Li2PbGeS4 (I-42m) by DFT-r2SCAN (remark: signs depend on the cell's orientation) -> second-harmonic coefficient (d14) -17.7 pm/V